{"formula": "HfFe2Al", "sg": "No. 221", "xc": "TM", "remark": "doubtful: it includes the strain energy of another functional's geometry", "energy relative to the Fm-3m order [meV/atom]": 48.88}
{"formula": "TiTa2Mo", "sg": "No. 123", "xc": "rMS-RPBEl", "remark": "doubtful: it includes the strain energy of another functional's geometry", "energy relative to the Fm-3m order [meV/atom]": -20.54}
{"formula": "Sr2HgGe", "sg": "Pm-3m", "xc": "HSE06 hybrid DFT", "remark": "doubtful: it includes the strain energy of another functional's geometry", "energy relative to the Fm-3m order [meV/atom]": -26.54}
{"formula": "Co2FeSi", "sg": "P4/mmm", "xc": "SevenNet-l3i5 (machine-learned potential)", "energy relative to the Fm-3m order [meV/atom]": -7.600}
{"formula": "YPd2Bi", "sg": "P4/mmm", "case": "P4/mmm order with 33% unlike pairs", "xc": "r2SCAN meta-GGA", "energy relative to the Fm-3m order [meV/atom]": 107.5}
{"formula": "Hf6ZrTiN2", "sg": "No. 123", "case": "P4/mmm ordering, 67% unlike pairs", "xc": "HSE03", "remark": "doubtful: it includes the strain energy of another functional's geometry", "energy relative to the Fm-3m order [meV/atom]": -5.373}
{"formula": "CrPt6Cu", "sg": "No. 123", "case": "P4/mmm ordering, 67% unlike pairs", "xc": "DFT (PBEsol)", "remark": "doubtful", "energy relative to the Fm-3m order [meV/atom]": -10.19}
{"formula": "Sr2HgSn", "sg": "No. 123", "case": "P4/mmm ordering, 33% unlike pairs", "xc": "DFT (PBEsol)", "remark": "doubtful", "energy relative to the Fm-3m order [meV/atom]": 63.91}
{"formula": "Ba2ScBiO6", "sg": "P4/mmm", "case": "P4/mmm order with 67% unlike pairs", "xc": "r²SCAN0", "remark": "doubtful: it includes the strain energy of another functional's geometry", "energy relative to the Fm-3m order [meV/atom]": 35.20}
{"formula": "CrNi2Al", "sg": "No. 123", "xc": "RPA@PBEsol", "remark": "doubtful: it includes the strain energy of another functional's geometry", "energy relative to the Fm-3m order [meV/atom]": 51.84}
{"formula": "Rh2AgGe", "sg": "No. 221", "xc": "optB88-vdW", "remark": "doubtful: it includes the strain energy of another functional's geometry", "energy relative to the Fm-3m order [meV/atom]": -28.58}
{"formula": "RbK2P", "sg": "No. 221", "xc": "r²SCAN+SOC", "remark": "doubtful: it includes the strain energy of another functional's geometry", "energy relative to the Fm-3m order [meV/atom]": 230.2}